Calculated properties

| Formula | Symmetry | Case | Method | Density of states within about 0.2 eV of the Fermi level [states/eV per atom] |
|---|---|---|---|---|
| Ba3Ti2O6 | I4/mmm | (101) surface, 11.7 Å film | HSE | 0.259 |
| Hf4NiAl | P4/mcc | (101) slab, 4.1 Å thick | SOGGA | 1.090 |